DFT results

Q: What does r2SCAN meta-GGA give for RbCuO2 (space group #63)?
A: The electronic permittivity is 3.58, the ionic permittivity is 2.56, the refractive index is 1.89, the birefringence is 0.851, the reflectance below the gap is 0.095 and the electronic polarisability is 8.59 Å³ per formula unit.

Q: What does HSE06 hybrid DFT give for CrSnGeO6 (space group #102)?
A: The electronic permittivity is 5.27, the refractive index is 2.30, the birefringence is 0.047, the reflectance below the gap is 0.155 and the electronic polarisability is 12.9 Å³ per formula unit.

Task: estimate the HSE06 hybrid DFT result for BaHgSe2 (space group #26).
Answer: electronic permittivity 6.64, refractive index 2.58, birefringence 0.056, reflectance below the gap 0.194 and electronic polarisability 19.3 Å³ per formula unit

Q: What does r2SCAN meta-GGA give for HfOSe (space group #198)?
A: The electronic permittivity is 7.56, the ionic permittivity is 9.30, the refractive index is 2.75, the birefringence is 0.000, the reflectance below the gap is 0.218 and the electronic polarisability is 8.01 Å³ per formula unit.

Q: What does r2SCAN and r2SCAN+rVV10 give for Sb2S3 (space group #14)?
A: The electronic permittivity is 8.03, the ionic permittivity is 6.52, the refractive index is 2.83, the birefringence is 0.544, the reflectance below the gap is 0.229 and the electronic polarisability is 21.8 Å³ per formula unit.
As measured, Sb2S3 (Pnma) has an electronic permittivity of 9.5 (along c, 320 K, infrared reflectance). As measured, Sb2S3 (amorphous) has a refractive index of 3.148 (at 633 nm, ellipsometry). As measured, Sb2S3 (stibnite, Pnma) has a size of the birefringence of 0.75 (single crystal, at 589 nm, difference of two measured principal indices).

Q: What does HSE06 hybrid DFT give for SrMgAsF (space group #129)?
A: The electronic permittivity is 5.54, the refractive index is 2.35, the birefringence is 0.398, the reflectance below the gap is 0.163 and the electronic polarisability is 11.9 Å³ per formula unit.

Q: What does r2SCAN meta-GGA give for CuZn2AlS4 (space group #121)?
A: The electronic permittivity is 5.72, the ionic permittivity is 2.58, the refractive index is 2.39, the birefringence is 0.010, the reflectance below the gap is 0.168 and the electronic polarisability is 22.1 Å³ per formula unit.

Task: estimate the r2SCAN meta-GGA result for Rb2PbO3 (space group Cmc21).
Answer: electronic permittivity 3.45, ionic permittivity 6.06, refractive index 1.86, birefringence 0.231, reflectance below the gap 0.090 and electronic polarisability 13.1 Å³ per formula unit

Task: estimate the r2SCAN+U and HSE06 result for Ti3V2W(PO4)6 (space group #146).
Answer: electronic permittivity 3.68, ionic permittivity 5.53, refractive index 1.92, birefringence 0.230, reflectance below the gap 0.099 and electronic polarisability 50.6 Å³ per formula unit

Task: estimate the HSE06 hybrid DFT result for columbite-type NiV2O6.
Answer: electronic permittivity 6.28, refractive index 2.51, birefringence 0.180, reflectance below the gap 0.184 and electronic polarisability 13.5 Å³ per formula unit

Task: estimate the r2SCAN meta-GGA result for Ag2CdSiSe2S2 (space group #42).
Answer: electronic permittivity 6.48, ionic permittivity 3.20, refractive index 2.55, birefringence 0.091, reflectance below the gap 0.190 and electronic polarisability 29.5 Å³ per formula unit

Q: What does HSE06 hybrid DFT give for BaSrZn2F8 (space group #82)?
A: The electronic permittivity is 2.16, the refractive index is 1.47, the birefringence is 0.002, the reflectance below the gap is 0.036 and the electronic polarisability is 12.3 Å³ per formula unit.

Q: What does HSE06 hybrid DFT give for Zn2GeSe4 (space group #82)?
A: The electronic permittivity is 6.73, the refractive index is 2.59, the birefringence is 0.011, the reflectance below the gap is 0.197 and the electronic polarisability is 26.2 Å³ per formula unit.

Task: estimate the r2SCAN and r2SCAN+rVV10 result for Cu3TaTe3Se (space group #160).
Answer: electronic permittivity 8.34, ionic permittivity 0.29, refractive index 2.89, birefringence 0.086, reflectance below the gap 0.236 and electronic polarisability 33.7 Å³ per formula unit

Q: What does HSE06 hybrid DFT give for K6Co2O5 (space group #136)?
A: The electronic permittivity is 2.91, the refractive index is 1.71, the birefringence is 0.033, the reflectance below the gap is 0.068 and the electronic polarisability is 23.7 Å³ per formula unit.

Q: What does HSE06 hybrid DFT give for Cr3(P2O7)2 (space group #2)?
A: The electronic permittivity is 3.10, the refractive index is 1.76, the birefringence is 0.037, the reflectance below the gap is 0.076 and the electronic polarisability is 23.3 Å³ per formula unit.